According to DFT-PBEsol, Mg2ZnO3 (space group Immm) has a lowest optical phonon frequency at Γ (imaginary shown as negative) of 158.2 cm^-1, a direction-averaged optical dielectric constant of 3.790 and a long-wavelength refractive index n∞ averaged over polarisation directions of 1.947.

At the PET-OMat-S+D3(BJ) (machine-learned potential) level, WMoS2Se2 (space group P-6m2, No. 187) shows a lowest optical phonon frequency at Γ (imaginary shown as negative) of 27.53 cm^-1.

At the rev-vdW-DF2 level, 4H-Au (space group P6_3/mmc, No. 194) shows a lowest optical phonon frequency at Γ (imaginary shown as negative) of 32.57 cm^-1.

According to DFT (LDA), GaInN2 (space group P3m1, No. 156) has a lowest optical phonon frequency at Γ (imaginary shown as negative) of 66.03 cm^-1.

According to DFT-PBEsol, Li2AuGe (space group F-43m, No. 216) has a lowest optical phonon frequency at Γ (imaginary shown as negative) of 128.4 cm^-1.

According to PET-MAD-S 1.6 (machine-learned potential), BaHfGeCl (space group R3m, No. 160) has a lowest optical phonon frequency at Γ (imaginary shown as negative) of 61.76 cm^-1.

According to PW91, Mg3Sb2 (space group P-3m1) (-3% biaxial strain in the (10-10) plane, other dimensions held) has a lowest optical phonon frequency at Γ (imaginary shown as negative) of 82.04 cm^-1.

At the DFT-r2SCAN level, Ti3VSi2Ge2 (space group Pmmm, No. 47) (at a pressure of 12 GPa) shows a lowest optical phonon frequency at Γ (imaginary shown as negative) of 83.85 cm^-1.

At the SevenNet-l3i5 (machine-learned potential) level, TlBiSe2 (space group R-3m, No. 166) ((0001) in-plane biaxial strain of -1%) shows a lowest optical phonon frequency at Γ (imaginary shown as negative) of 38.24 cm^-1.

At the rigid-ion Morse (force field) level, ZrGeSiO6 (space group P2) shows a lowest optical phonon frequency at Γ (imaginary shown as negative) of -38.94 cm^-1.

According to Stillinger-Weber (force field), HgCdSSe (space group Pmm2) has a lowest optical phonon frequency at Γ (imaginary shown as negative) of 90.05 cm^-1.

According to DFT-PBEsol, CdTiPAs (space group R3m, No. 160) ((0001) in-plane biaxial strain of -2%) has a lowest optical phonon frequency at Γ (imaginary shown as negative) of 45.44 cm^-1.

At the SevenNet-l3i5 (machine-learned potential) level, gray antimony (Sb) (-0.75% uniaxial deformation along [1-100]) shows a lowest optical phonon frequency at Γ (imaginary shown as negative) of 94.84 cm^-1.

At the DFT (LDA) level, a sheet of Ga2SeS shows a lowest optical phonon frequency at Γ (imaginary shown as negative) of 61.62 cm^-1.

According to MACE-MPA-0 (machine-learned potential), rock-salt InN (ε = +1.6% along [001], all other strain components zero) has a lowest optical phonon frequency at Γ (imaginary shown as negative) of 133.7 cm^-1.

At the vdW-DF-cx level, MgHgSe2 (space group P3m1, No. 156) (-1.5% uniaxial deformation along [1-100]) shows a lowest optical phonon frequency at Γ (imaginary shown as negative) of 28.12 cm^-1.